Relaxed structures from a DFT study of Mo on Ti's site at the prismatic ⟨a⟩ edge dislocation in Ti (P63/mmc)

They can include metastable forms and reference structures, such as a clean host or a free molecule. Learned potentials proposed many of the starting structures, and made any amorphous part.

The defect in the dipole's cell (MoTi647), relaxed in PBEsol with the first 426 atoms held:
648
Lattice="39.0903 0 0 1.3669 30.2865 0 0 0 9.1859" pbc="T T T"
Ti 35.373 1.464 0.001
Ti 38.375 1.549 0.001
Ti 2.349 1.72 0.001
Ti 5.351 1.794 0.001
Ti 8.366 1.8 0.001
Ti 11.387 1.804 0.001
Ti 14.396 1.802 0.001
Ti 36.849 3.979 0.001
Ti 0.764 4.079 0.001
Ti 3.854 4.269 0.001
Ti 6.862 4.295 0.001
Ti 9.87 4.295 0.001
Ti 12.877 4.305 0.001
Ti 38.282 6.525 0.001
Ti 2.228 6.642 0.002
Ti 5.391 6.898 0.001
Ti 8.375 6.884 0.002
Ti 11.351 6.891 0.001
Ti 36.578 9 0.001
Ti 39.423 9.109 0.001
Ti 3.113 9.296 0.001
Ti 5.839 9.607 0.001
Ti 8.523 9.632 0
Ti 11.192 9.638 0.001
Ti 37.869 11.627 0.001
Ti 1.561 11.802 0.001
Ti 4.327 12.024 0.001
Ti 7.117 12.158 0
Ti 9.85 12.176 0
Ti 12.583 12.172 0
Ti 36.386 14.142 0.001
Ti 39.161 14.312 0.001
Ti 2.85 14.49 0
Ti 5.649 14.619 0
Ti 14.035 14.642 0
Ti 8.451 14.713 0
Ti 11.234 14.721 0
Ti 34.924 16.655 0.001
Ti 37.693 16.821 0.001
Ti 1.383 16.986 0.001
Ti 4.19 17.102 0
Ti 15.478 17.134 0
Ti 7.008 17.199 0
Ti 12.66 17.216 0
Ti 9.834 17.254 0
Ti 30.769 19.231 0.002
Ti 33.468 19.152 0.001
Ti 36.209 19.306 0.001
Ti 19.756 19.527 0.001
Ti 38.987 19.47 0.001
Ti 2.712 19.585 0
Ti 16.933 19.626 0.001
Ti 5.546 19.679 0
Ti 8.393 19.742 0
Ti 14.098 19.705 0
Ti 11.25 19.751 0
Ti 34.741 21.741 0.002
Ti 24.06 21.888 0.001
Ti 32.104 21.859 0
Ti 37.467 21.936 0.001
Ti 1.205 22.046 0.001
Ti 21.252 21.999 0.001
Ti 4.048 22.139 0
Ti 18.423 22.095 0.001
Ti 6.919 22.209 0
Ti 9.806 22.24 0
Ti 12.693 22.23 0
Ti 15.567 22.177 0
Ti 26.202 24.34 0.001
Ti 35.342 24.343 0.001
Ti 29.25 24.415 0.001
Ti 32.283 24.418 0.001
Ti 23.085 24.453 0.001
Ti 38.474 24.483 0.001
Ti 2.381 24.583 0.001
Ti 17.145 24.63 0.001
Ti 20.098 24.551 0.001
Ti 5.343 24.656 0.001
Ti 8.299 24.703 0.001
Ti 11.252 24.716 0.001
Ti 14.201 24.69 0
Ti 24.738 26.79 0.001
Ti 27.73 26.785 0.001
Ti 30.761 26.802 0.001
Ti 33.795 26.784 0.001
Ti 36.793 26.791 0.001
Ti 21.702 26.948 0.001
Ti 39.858 26.967 0.001
Ti 3.774 27.076 0.001
Ti 6.763 27.138 0.001
Ti 15.732 27.129 0.001
Ti 18.709 27.059 0.001
Ti 9.754 27.17 0.001
Ti 12.748 27.167 0.001
Ti 32.27 29.225 0.001
Ti 35.273 29.254 0.001
Ti 38.268 29.313 0.001
Ti 2.236 29.48 0.001
Ti 20.234 29.476 0.001
Ti 5.241 29.573 0.001
Ti 8.236 29.614 0.001
Ti 11.249 29.623 0.001
Ti 14.257 29.614 0.001
Ti 17.243 29.571 0.001
Ti 33.896 0.686 2.298
Ti 36.899 0.769 2.298
Ti 0.867 0.935 2.298
Ti 3.864 1.004 2.298
Ti 6.856 1.041 2.298
Ti 9.875 1.048 2.298
Ti 12.889 1.037 2.298
Ti 15.872 0.995 2.297
Ti 35.368 3.178 2.298
Ti 38.373 3.281 2.298
Ti 2.346 3.454 2.298
Ti 5.339 3.489 2.298
Ti 8.357 3.471 2.298
Ti 11.383 3.473 2.298
Ti 14.395 3.491 2.297
Ti 36.776 5.669 2.298
Ti 0.678 5.772 2.298
Ti 3.771 5.925 2.298
Ti 6.843 5.861 2.298
Ti 9.865 5.852 2.298
Ti 12.887 5.869 2.298
Ti 38.002 8.199 2.298
Ti 1.756 8.311 2.298
Ti 7.156 8.42 2.299
Ti 9.861 8.409 2.297
Ti 12.566 8.43 2.298
Ti 4.507 8.522 2.297
Ti 36.501 10.655 2.298
Ti 39.325 10.765 2.298
Ti 3.027 10.933 2.298
Ti 8.491 11.031 2.296
Ti 11.216 11.036 2.297
Ti 5.783 11.106 2.297
Ti 37.844 13.247 2.298
Ti 1.539 13.408 2.297
Ti 4.312 13.583 2.297
Ti 7.101 13.678 2.296
Ti 9.845 13.676 2.296
Ti 12.59 13.691 2.296
Ti 36.382 15.738 2.298
Ti 39.16 15.911 2.297
Ti 2.842 16.089 2.297
Ti 5.642 16.208 2.297
Ti 14.029 16.231 2.296
Ti 8.444 16.283 2.297
Ti 11.225 16.29 2.296
Ti 32.136 18.089 2.298
Ti 34.911 18.2 2.297
Ti 37.671 18.414 2.297
Ti 1.352 18.601 2.297
Ti 4.16 18.729 2.297
Ti 18.306 18.656 2.297
Ti 6.988 18.82 2.297
Ti 12.653 18.835 2.297
Ti 15.484 18.76 2.297
Ti 9.82 18.866 2.297
Ti 28.109 20.615 2.298
Ti 30.764 20.632 2.299
Ti 33.42 20.626 2.297
Ti 25.404 20.86 2.297
Ti 36.125 20.921 2.298
Ti 22.653 21.05 2.297
Ti 38.881 21.12 2.297
Ti 2.621 21.239 2.297
Ti 19.839 21.173 2.297
Ti 5.482 21.335 2.297
Ti 16.987 21.277 2.297
Ti 8.358 21.395 2.297
Ti 11.242 21.402 2.297
Ti 14.12 21.357 2.297
Ti 27.789 23.342 2.298
Ti 30.766 23.388 2.298
Ti 33.743 23.352 2.298
Ti 24.649 23.554 2.298
Ti 36.908 23.605 2.297
Ti 21.61 23.662 2.297
Ti 39.953 23.716 2.297
Ti 3.851 23.811 2.297
Ti 15.668 23.847 2.297
Ti 18.626 23.76 2.297
Ti 6.816 23.886 2.297
Ti 9.772 23.919 2.297
Ti 12.721 23.905 2.297
Ti 26.248 25.973 2.297
Ti 29.251 25.974 2.297
Ti 32.269 25.979 2.297
Ti 35.276 25.988 2.297
Ti 23.175 26.125 2.297
Ti 20.179 26.227 2.297
Ti 38.375 26.168 2.297
Ti 2.291 26.268 2.297
Ti 5.279 26.346 2.297
Ti 17.201 26.312 2.297
Ti 8.265 26.399 2.297
Ti 11.247 26.414 2.297
Ti 14.226 26.38 2.297
Ti 30.754 28.475 2.297
Ti 33.778 28.474 2.297
Ti 36.784 28.528 2.297
Ti 21.695 28.668 2.297
Ti 39.85 28.698 2.297
Ti 3.764 28.789 2.297
Ti 6.75 28.849 2.297
Ti 15.731 28.833 2.297
Ti 18.706 28.764 2.297
Ti 9.744 28.885 2.297
Ti 12.745 28.879 2.297
Ti 35.373 1.464 4.594
Ti 38.375 1.549 4.594
Ti 2.349 1.72 4.594
Ti 5.351 1.794 4.594
Ti 8.366 1.8 4.594
Ti 11.387 1.803 4.594
Ti 14.396 1.802 4.594
Ti 36.849 3.979 4.594
Ti 0.764 4.079 4.594
Ti 3.854 4.269 4.594
Ti 6.862 4.295 4.594
Ti 9.87 4.295 4.594
Ti 12.877 4.305 4.594
Ti 38.282 6.525 4.594
Ti 2.228 6.642 4.595
Ti 5.39 6.898 4.594
Ti 8.375 6.884 4.595
Ti 11.351 6.89 4.594
Ti 36.578 9 4.594
Ti 39.423 9.109 4.594
Ti 3.113 9.296 4.594
Ti 5.839 9.607 4.594
Ti 8.523 9.632 4.593
Ti 11.192 9.638 4.594
Ti 37.869 11.626 4.594
Ti 1.561 11.802 4.594
Ti 4.327 12.024 4.593
Ti 7.117 12.158 4.593
Ti 9.85 12.176 4.593
Ti 12.583 12.172 4.593
Ti 36.386 14.142 4.594
Ti 39.161 14.313 4.594
Ti 2.85 14.49 4.593
Ti 5.649 14.619 4.593
Ti 14.035 14.642 4.593
Ti 8.451 14.714 4.593
Ti 11.234 14.721 4.593
Ti 34.924 16.655 4.594
Ti 37.693 16.821 4.594
Ti 1.383 16.986 4.594
Ti 4.19 17.102 4.593
Ti 15.478 17.134 4.593
Ti 7.008 17.199 4.593
Ti 12.66 17.216 4.593
Ti 9.834 17.254 4.593
Ti 30.769 19.231 4.595
Ti 33.469 19.152 4.594
Ti 36.209 19.306 4.594
Ti 19.756 19.527 4.594
Ti 38.987 19.47 4.594
Ti 2.712 19.585 4.593
Ti 16.933 19.626 4.593
Ti 5.546 19.679 4.593
Ti 8.393 19.742 4.593
Ti 14.098 19.705 4.593
Ti 11.25 19.751 4.593
Ti 26.777 21.735 4.591
Ti 34.741 21.741 4.595
Ti 24.06 21.888 4.594
Ti 29.419 21.854 4.593
Ti 32.104 21.858 4.592
Ti 37.467 21.935 4.594
Ti 1.205 22.046 4.594
Ti 21.252 21.999 4.594
Ti 4.048 22.139 4.593
Ti 18.423 22.095 4.593
Ti 6.919 22.209 4.593
Ti 9.806 22.24 4.593
Ti 12.693 22.23 4.593
Ti 15.567 22.177 4.593
Ti 26.202 24.34 4.594
Ti 35.342 24.343 4.594
Ti 29.249 24.415 4.594
Ti 32.283 24.418 4.594
Ti 23.085 24.453 4.594
Ti 38.474 24.483 4.594
Ti 2.381 24.582 4.593
Ti 17.145 24.63 4.593
Ti 20.098 24.551 4.594
Ti 5.343 24.656 4.594
Ti 8.299 24.703 4.593
Ti 11.252 24.716 4.593
Ti 14.201 24.69 4.593
Ti 24.738 26.79 4.594
Ti 27.73 26.785 4.594
Ti 30.761 26.802 4.594
Ti 33.795 26.784 4.594
Ti 36.793 26.791 4.594
Ti 21.702 26.948 4.594
Ti 39.858 26.967 4.594
Ti 3.774 27.076 4.594
Ti 6.763 27.138 4.594
Ti 15.732 27.129 4.594
Ti 18.709 27.059 4.594
Ti 9.754 27.17 4.594
Ti 12.748 27.167 4.594
Ti 32.27 29.225 4.594
Ti 35.273 29.254 4.594
Ti 38.268 29.313 4.594
Ti 2.236 29.48 4.594
Ti 20.234 29.476 4.594
Ti 5.241 29.573 4.594
Ti 8.236 29.614 4.594
Ti 11.249 29.623 4.594
Ti 14.257 29.615 4.594
Ti 17.243 29.571 4.594
Ti 33.896 0.685 6.891
Ti 36.899 0.769 6.89
Ti 0.867 0.935 6.891
Ti 3.864 1.004 6.89
Ti 6.856 1.041 6.891
Ti 9.875 1.048 6.891
Ti 12.889 1.037 6.89
Ti 15.872 0.995 6.89
Ti 35.368 3.178 6.891
Ti 38.373 3.281 6.891
Ti 2.346 3.454 6.891
Ti 5.339 3.489 6.891
Ti 8.357 3.471 6.891
Ti 11.383 3.473 6.891
Ti 14.395 3.491 6.89
Ti 36.776 5.669 6.891
Ti 0.678 5.773 6.891
Ti 3.771 5.925 6.891
Ti 6.843 5.861 6.89
Ti 9.865 5.852 6.891
Ti 12.887 5.869 6.891
Ti 38.002 8.199 6.891
Ti 1.756 8.311 6.891
Ti 7.156 8.42 6.893
Ti 9.861 8.409 6.89
Ti 12.566 8.43 6.89
Ti 4.507 8.522 6.89
Ti 36.501 10.655 6.891
Ti 39.325 10.765 6.891
Ti 3.027 10.933 6.891
Ti 8.491 11.031 6.889
Ti 11.216 11.037 6.89
Ti 5.783 11.106 6.89
Ti 37.844 13.247 6.891
Ti 1.539 13.408 6.89
Ti 4.312 13.583 6.89
Ti 7.101 13.678 6.889
Ti 9.845 13.676 6.89
Ti 12.59 13.691 6.889
Ti 36.382 15.738 6.891
Ti 39.16 15.911 6.89
Ti 2.842 16.089 6.89
Ti 5.642 16.209 6.89
Ti 14.029 16.231 6.89
Ti 8.444 16.283 6.89
Ti 11.226 16.29 6.89
Ti 32.136 18.089 6.891
Ti 34.912 18.2 6.89
Ti 37.67 18.414 6.89
Ti 1.352 18.601 6.89
Ti 4.16 18.729 6.89
Ti 18.306 18.656 6.89
Ti 6.988 18.82 6.89
Ti 12.653 18.835 6.89
Ti 15.484 18.76 6.89
Ti 9.82 18.866 6.89
Ti 28.108 20.614 6.891
Ti 30.764 20.632 6.891
Ti 33.42 20.626 6.89
Ti 25.404 20.861 6.89
Ti 36.125 20.92 6.891
Ti 22.653 21.05 6.89
Ti 38.881 21.12 6.891
Ti 2.621 21.239 6.89
Ti 19.839 21.173 6.89
Ti 5.482 21.335 6.89
Ti 16.987 21.277 6.89
Ti 8.358 21.395 6.89
Ti 11.242 21.402 6.89
Ti 14.12 21.357 6.89
Ti 27.79 23.342 6.891
Ti 30.766 23.387 6.891
Ti 33.743 23.352 6.891
Ti 24.649 23.554 6.891
Ti 36.907 23.605 6.89
Ti 21.61 23.662 6.89
Ti 39.953 23.716 6.89
Ti 3.851 23.811 6.89
Ti 15.668 23.847 6.89
Ti 18.626 23.76 6.89
Ti 6.816 23.886 6.89
Ti 9.772 23.919 6.89
Ti 12.721 23.905 6.89
Ti 26.248 25.973 6.89
Ti 29.251 25.974 6.89
Ti 32.269 25.979 6.89
Ti 35.276 25.987 6.89
Ti 23.175 26.124 6.89
Ti 20.179 26.227 6.89
Ti 38.375 26.168 6.89
Ti 2.291 26.268 6.89
Ti 5.279 26.346 6.89
Ti 17.201 26.312 6.89
Ti 8.265 26.399 6.89
Ti 11.247 26.414 6.89
Ti 14.226 26.38 6.89
Ti 30.754 28.475 6.89
Ti 33.778 28.474 6.89
Ti 36.784 28.528 6.89
Ti 21.695 28.668 6.89
Ti 39.85 28.698 6.89
Ti 3.764 28.789 6.89
Ti 6.75 28.849 6.89
Ti 15.731 28.832 6.89
Ti 18.706 28.764 6.89
Ti 9.744 28.885 6.89
Ti 12.745 28.879 6.89
Ti 26.777 21.735 9.185
Ti 29.419 21.854 9.185
Ti 26.391 1.411 0.001
Ti 29.38 1.395 0.001
Ti 32.382 1.415 0.001
Ti 23.413 1.466 0.001
Ti 20.427 1.571 0.001
Ti 17.388 1.732 0.001
Ti 24.92 3.922 0.001
Ti 27.863 3.889 0.001
Ti 30.857 3.879 0.001
Ti 33.857 3.911 0.001
Ti 21.942 4.007 0.001
Ti 18.952 4.115 0.001
Ti 15.881 4.289 0.001
Ti 23.492 6.449 0.001
Ti 29.344 6.38 0.001
Ti 32.319 6.378 0.001
Ti 35.297 6.437 0.001
Ti 26.334 6.458 0.001
Ti 20.523 6.567 0.001
Ti 17.489 6.684 0.001
Ti 14.336 6.918 0.001
Ti 27.846 8.924 0.001
Ti 30.799 8.884 0.001
Ti 33.699 8.912 0.001
Ti 22.283 9.066 0.001
Ti 19.404 9.165 0.001
Mo 25.017 9.212 0.002
Ti 16.616 9.344 0.001
Ti 13.88 9.625 0.001
Ti 29.374 11.401 0.001
Ti 32.214 11.427 0.001
Ti 26.56 11.544 0.001
Ti 35.052 11.506 0.001
Ti 20.938 11.682 0.001
Ti 23.735 11.666 0.001
Ti 18.156 11.855 0.001
Ti 15.378 12.054 0.001
Ti 27.99 14.03 0.002
Ti 30.788 13.969 0.001
Ti 33.585 14.027 0.001
Ti 25.191 14.134 0.001
Ti 22.404 14.252 0.001
Ti 19.624 14.38 0.001
Ti 16.839 14.526 0.001
Ti 26.636 16.641 0.002
Ti 29.414 16.575 0.002
Ti 32.143 16.57 0.002
Ti 23.858 16.771 0.001
Ti 21.078 16.908 0.001
Ti 18.288 17.031 0.001
Ti 28.069 19.154 0.002
Ti 25.329 19.265 0.001
Ti 22.556 19.409 0.001
Ti 29.247 29.224 0.001
Ti 23.262 29.317 0.001
Ti 26.249 29.252 0.001
Ti 27.879 0.646 2.296
Ti 24.878 0.674 2.3
Ti 30.891 0.659 2.298
Ti 21.882 0.758 2.297
Ti 18.853 0.92 2.297
Ti 26.391 3.103 2.3
Ti 29.369 3.111 2.296
Ti 32.368 3.131 2.296
Ti 23.4 3.165 2.292
Ti 20.415 3.289 2.299
Ti 17.379 3.456 2.297
Ti 24.949 5.565 2.313
Ti 27.879 5.579 2.28
Ti 30.835 5.578 2.296
Ti 33.805 5.606 2.296
Ti 22.005 5.684 2.295
Ti 19.032 5.8 2.296
Ti 15.954 5.94 2.297
Ti 23.686 8.102 2.287
Ti 26.458 8.062 2.31
Ti 29.351 8.052 2.287
Ti 32.254 8.058 2.296
Ti 35.143 8.112 2.298
Ti 20.821 8.234 2.288
Ti 17.975 8.35 2.296
Ti 15.222 8.544 2.297
Ti 27.942 10.549 2.298
Ti 30.802 10.534 2.302
Ti 25.113 10.612 2.3
Ti 33.659 10.572 2.297
Ti 22.313 10.69 2.286
Ti 19.484 10.814 2.299
Ti 16.69 10.975 2.297
Ti 13.928 11.124 2.297
Ti 29.366 13.032 2.292
Ti 32.208 13.05 2.298
Ti 26.544 13.116 2.304
Ti 35.033 13.134 2.298
Ti 23.743 13.217 2.308
Ti 20.954 13.307 2.293
Ti 18.165 13.461 2.297
Ti 15.383 13.615 2.297
Ti 30.779 15.539 2.299
Ti 27.983 15.6 2.3
Ti 33.584 15.615 2.297
Ti 25.186 15.708 2.299
Ti 22.397 15.842 2.298
Ti 19.623 15.985 2.299
Ti 16.836 16.129 2.296
Ti 29.409 18.085 2.298
Ti 26.64 18.174 2.299
Ti 23.875 18.352 2.298
Ti 21.101 18.517 2.297
Ti 24.735 28.512 2.297
Ti 27.736 28.466 2.298
Ti 26.4 1.404 4.594
Ti 29.381 1.393 4.594
Ti 32.384 1.414 4.594
Ti 23.407 1.469 4.594
Ti 20.425 1.569 4.594
Ti 17.389 1.731 4.594
Ti 24.91 3.897 4.594
Ti 27.883 3.89 4.594
Ti 30.869 3.872 4.594
Ti 33.86 3.91 4.594
Ti 21.95 4.008 4.594
Ti 18.951 4.117 4.594
Ti 15.879 4.289 4.594
Ti 26.424 6.391 4.594
Ti 29.362 6.369 4.594
Ti 32.331 6.374 4.594
Ti 35.299 6.435 4.594
Ti 23.48 6.465 4.594
Ti 20.515 6.572 4.594
Ti 17.485 6.684 4.594
Ti 14.336 6.918 4.594
Ti 27.931 8.896 4.594
Ti 30.812 8.868 4.594
Ti 33.701 8.913 4.594
Ti 22.237 9.048 4.594
Ti 25.066 8.952 4.594
Ti 19.397 9.159 4.594
Ti 16.614 9.343 4.594
Ti 13.88 9.625 4.594
Ti 29.382 11.421 4.594
Ti 32.224 11.426 4.594
Ti 26.561 11.496 4.594
Ti 35.053 11.505 4.594
Ti 23.728 11.603 4.594
Ti 20.942 11.692 4.594
Ti 18.154 11.854 4.594
Ti 15.378 12.054 4.593
Ti 28 14.021 4.594
Ti 30.785 13.966 4.594
Ti 33.585 14.03 4.594
Ti 25.191 14.123 4.594
Ti 22.394 14.247 4.594
Ti 19.626 14.374 4.594
Ti 16.84 14.526 4.593
Ti 26.634 16.635 4.594
Ti 29.413 16.576 4.595
Ti 32.145 16.57 4.595
Ti 23.858 16.765 4.594
Ti 21.08 16.909 4.594
Ti 18.287 17.031 4.594
Ti 28.069 19.153 4.595
Ti 25.329 19.264 4.594
Ti 22.556 19.408 4.594
Ti 26.247 29.249 4.594
Ti 29.248 29.224 4.594
Ti 23.263 29.316 4.594
Ti 27.879 0.646 6.892
Ti 24.878 0.673 6.888
Ti 30.891 0.66 6.89
Ti 21.882 0.757 6.891
Ti 18.853 0.92 6.891
Ti 26.39 3.103 6.888
Ti 29.369 3.111 6.892
Ti 32.369 3.131 6.893
Ti 23.4 3.165 6.896
Ti 20.415 3.29 6.888
Ti 17.379 3.456 6.89
Ti 24.949 5.565 6.875
Ti 27.879 5.579 6.908
Ti 30.835 5.578 6.893
Ti 33.805 5.606 6.892
Ti 22.005 5.684 6.894
Ti 19.032 5.8 6.891
Ti 15.954 5.94 6.891
Ti 23.686 8.103 6.902
Ti 26.458 8.062 6.878
Ti 29.351 8.052 6.902
Ti 32.254 8.058 6.893
Ti 35.143 8.112 6.891
Ti 20.821 8.234 6.9
Ti 17.975 8.35 6.891
Ti 15.222 8.544 6.891
Ti 27.942 10.548 6.89
Ti 30.802 10.534 6.886
Ti 25.112 10.611 6.888
Ti 33.659 10.572 6.892
Ti 22.313 10.691 6.902
Ti 19.484 10.814 6.889
Ti 16.69 10.975 6.89
Ti 13.928 11.124 6.89
Ti 29.366 13.032 6.897
Ti 32.208 13.05 6.89
Ti 26.544 13.116 6.884
Ti 35.033 13.134 6.89
Ti 23.743 13.217 6.88
Ti 20.954 13.308 6.895
Ti 18.165 13.461 6.89
Ti 15.383 13.615 6.889
Ti 30.779 15.539 6.89
Ti 27.983 15.6 6.889
Ti 33.584 15.615 6.892
Ti 25.186 15.708 6.888
Ti 22.397 15.842 6.89
Ti 19.623 15.985 6.888
Ti 16.836 16.129 6.89
Ti 29.409 18.085 6.891
Ti 26.641 18.174 6.89
Ti 23.875 18.352 6.889
Ti 21.101 18.517 6.89
Ti 24.735 28.512 6.891
Ti 27.736 28.466 6.89

The defect in the perfect supercell (MoTi255), relaxed in PBEsol with the first 38 atoms held:
256
Lattice="23.2114 0 0 11.6057 20.1017 0 0 0 9.1859" pbc="T T T"
Ti 11.606 1.675 0
Ti 11.606 6.701 0
Ti 10.155 9.213 0
Ti 13.056 9.213 0
Ti 17.409 11.726 0
Ti 29.014 11.726 0
Ti 21.761 14.239 0
Ti 24.662 14.239 0
Ti 23.212 16.751 0
Ti 11.606 3.35 2.297
Ti 11.606 8.376 2.297
Ti 7.254 10.888 2.297
Ti 15.958 10.888 2.297
Ti 20.31 13.401 2.297
Ti 23.212 13.401 2.297
Ti 26.113 13.401 2.297
Ti 21.761 15.914 2.297
Ti 24.662 15.914 2.297
Ti 23.212 18.427 2.297
Ti 11.606 1.675 4.593
Ti 11.606 6.701 4.593
Ti 10.155 9.213 4.593
Ti 13.056 9.213 4.593
Ti 17.409 11.726 4.593
Ti 29.014 11.726 4.593
Ti 21.761 14.239 4.593
Ti 24.662 14.239 4.593
Ti 23.212 16.751 4.593
Ti 11.606 3.35 6.889
Ti 11.606 8.376 6.889
Ti 7.254 10.888 6.889
Ti 15.958 10.888 6.889
Ti 20.31 13.401 6.889
Ti 23.212 13.401 6.889
Ti 26.113 13.401 6.889
Ti 21.761 15.914 6.889
Ti 24.662 15.914 6.889
Ti 23.212 18.427 6.889
Ti 2.796 1.723 0.001
Ti 5.776 1.688 0
Ti 8.692 1.675 0
Ti 14.508 1.674 0
Ti 17.408 1.664 0
Mo 22.993 1.811 0
Ti 4.354 4.179 0
Ti 7.255 4.191 0
Ti 10.16 4.187 0
Ti 13.064 4.186 0
Ti 15.969 4.182 0
Ti 18.876 4.179 0
Ti 21.777 4.224 0.002
Ti 24.686 4.202 0
Ti 5.811 6.702 0
Ti 8.708 6.699 0
Ti 14.514 6.697 0
Ti 17.42 6.697 0
Ti 20.32 6.711 0
Ti 23.219 6.708 0
Ti 26.115 6.704 0.001
Ti 7.255 9.215 0
Ti 15.963 9.21 0
Ti 18.86 9.216 0
Ti 21.761 9.221 0
Ti 24.667 9.217 0
Ti 27.565 9.213 0
Ti 8.705 11.725 0
Ti 11.61 11.724 0
Ti 14.511 11.723 0
Ti 20.309 11.73 0
Ti 23.212 11.728 0
Ti 26.114 11.729 0
Ti 10.159 14.231 0
Ti 13.056 14.237 0
Ti 18.857 14.245 0
Ti 27.563 14.239 0
Ti 30.468 14.238 0
Ti 15.953 14.251 0
Ti 29.016 16.748 0
Ti 31.916 16.75 0
Ti 11.617 16.755 0
Ti 14.484 16.769 0
Ti 17.394 16.765 0
Ti 20.306 16.755 0
Ti 26.113 16.752 0
Ti 33.371 19.238 0
Ti 12.964 19.333 0
Ti 15.917 19.289 0
Ti 18.841 19.272 0
Ti 21.756 19.265 0
Ti 24.661 19.264 0
Ti 27.561 19.262 0
Ti 30.466 19.256 -0.001
Ti 7.24 0.84 2.296
Ti 10.15 0.837 2.296
Ti 13.055 0.838 2.296
Ti 15.958 0.836 2.297
Ti 18.864 0.825 2.301
Ti 21.792 0.804 2.288
Ti 1.418 0.853 2.299
Ti 4.327 0.851 2.282
Ti 14.516 3.348 2.298
Ti 17.43 3.341 2.295
Ti 20.355 3.321 2.278
Ti 23.255 3.34 2.29
Ti 2.936 3.369 2.313
Ti 5.819 3.357 2.299
Ti 8.711 3.351 2.295
Ti 18.878 5.847 2.295
Ti 4.36 5.869 2.291
Ti 7.258 5.865 2.299
Ti 10.157 5.862 2.297
Ti 13.059 5.862 2.296
Ti 15.966 5.857 2.295
Ti 21.771 5.865 2.303
Ti 24.664 5.869 2.296
Ti 5.804 8.378 2.296
Ti 8.705 8.375 2.296
Ti 14.509 8.372 2.297
Ti 17.414 8.367 2.298
Ti 20.31 8.375 2.297
Ti 23.21 8.378 2.296
Ti 26.113 8.376 2.299
Ti 10.155 10.886 2.296
Ti 13.058 10.885 2.297
Ti 18.858 10.887 2.296
Ti 21.759 10.891 2.298
Ti 24.662 10.89 2.297
Ti 27.563 10.889 2.296
Ti 8.703 13.396 2.296
Ti 11.606 13.393 2.299
Ti 14.509 13.392 2.294
Ti 17.407 13.403 2.296
Ti 29.013 13.4 2.296
Ti 10.153 15.9 2.291
Ti 13.06 15.892 2.298
Ti 15.949 15.922 2.296
Ti 18.851 15.92 2.295
Ti 27.562 15.913 2.297
Ti 30.465 15.911 2.298
Ti 11.608 18.384 2.312
Ti 14.482 18.439 2.282
Ti 17.387 18.438 2.292
Ti 20.299 18.429 2.295
Ti 26.11 18.427 2.297
Ti 29.012 18.424 2.295
Ti 31.912 18.419 2.294
Ti 2.887 1.678 4.593
Ti 5.781 1.676 4.593
Ti 8.695 1.677 4.593
Ti 14.508 1.673 4.593
Ti 17.408 1.669 4.592
Ti 20.316 1.666 4.593
Ti 23.211 1.676 4.593
Ti 4.375 4.202 4.594
Ti 7.267 4.187 4.593
Ti 10.16 4.187 4.593
Ti 13.064 4.187 4.593
Ti 15.976 4.183 4.593
Ti 18.892 4.171 4.593
Ti 21.771 4.191 4.593
Ti 24.672 4.202 4.594
Ti 5.807 6.705 4.593
Ti 8.71 6.702 4.593
Ti 14.516 6.696 4.593
Ti 17.422 6.689 4.593
Ti 20.315 6.708 4.593
Ti 23.22 6.71 4.593
Ti 26.123 6.697 4.593
Ti 7.257 9.213 4.593
Ti 15.962 9.209 4.593
Ti 18.862 9.217 4.593
Ti 21.762 9.217 4.593
Ti 24.664 9.216 4.593
Ti 27.567 9.216 4.593
Ti 8.707 11.724 4.593
Ti 11.608 11.72 4.593
Ti 14.511 11.723 4.593
Ti 20.308 11.729 4.593
Ti 23.213 11.728 4.593
Ti 26.115 11.727 4.593
Ti 10.155 14.233 4.593
Ti 13.065 14.228 4.593
Ti 15.952 14.247 4.593
Ti 18.858 14.245 4.593
Ti 27.565 14.239 4.593
Ti 30.466 14.235 4.593
Ti 11.607 16.725 4.592
Ti 31.926 16.746 4.593
Ti 14.497 16.771 4.593
Ti 17.405 16.76 4.593
Ti 20.31 16.753 4.593
Ti 26.113 16.751 4.593
Ti 29.015 16.75 4.593
Ti 33.362 19.25 4.592
Ti 13.048 19.276 4.593
Ti 15.944 19.274 4.593
Ti 18.852 19.265 4.593
Ti 21.756 19.264 4.593
Ti 24.661 19.265 4.593
Ti 27.564 19.262 4.593
Ti 30.464 19.255 4.592
Ti 7.24 0.84 6.89
Ti 10.15 0.837 6.889
Ti 13.055 0.838 6.89
Ti 15.958 0.836 6.889
Ti 18.863 0.825 6.883
Ti 21.792 0.802 6.897
Ti 1.419 0.854 6.887
Ti 4.326 0.851 6.904
Ti 14.516 3.348 6.888
Ti 17.43 3.341 6.891
Ti 20.356 3.323 6.908
Ti 23.251 3.34 6.898
Ti 2.936 3.367 6.874
Ti 5.82 3.356 6.888
Ti 8.711 3.351 6.892
Ti 18.877 5.847 6.891
Ti 4.36 5.869 6.896
Ti 7.258 5.864 6.887
Ti 10.157 5.862 6.889
Ti 13.059 5.862 6.889
Ti 15.966 5.857 6.891
Ti 21.771 5.864 6.884
Ti 24.665 5.87 6.891
Ti 5.804 8.378 6.89
Ti 8.705 8.375 6.891
Ti 14.508 8.372 6.889
Ti 17.414 8.367 6.888
Ti 20.31 8.375 6.889
Ti 23.21 8.379 6.891
Ti 26.113 8.376 6.888
Ti 10.155 10.886 6.89
Ti 13.058 10.885 6.889
Ti 18.858 10.888 6.89
Ti 21.759 10.891 6.888
Ti 24.662 10.89 6.889
Ti 27.563 10.889 6.89
Ti 8.703 13.396 6.89
Ti 11.606 13.393 6.887
Ti 14.509 13.392 6.891
Ti 17.406 13.404 6.889
Ti 29.013 13.4 6.89
Ti 10.154 15.9 6.895
Ti 13.059 15.892 6.887
Ti 15.949 15.922 6.889
Ti 18.851 15.921 6.891
Ti 27.562 15.913 6.889
Ti 30.465 15.91 6.887
Ti 11.607 18.383 6.873
Ti 14.482 18.439 6.904
Ti 17.387 18.438 6.894
Ti 20.299 18.429 6.891
Ti 26.111 18.427 6.888
Ti 29.012 18.424 6.89
Ti 31.912 18.419 6.891
Ti 20.293 1.646 9.185
